First-principles data

* alpha-quartz SiO2 [P3221], S on O's site next to Sn on Si's site: HSE06 metastable transition level above valence band (+2/+1) 0.76 eV, metastable transition level below conduction band (+2/+1) 7.02 eV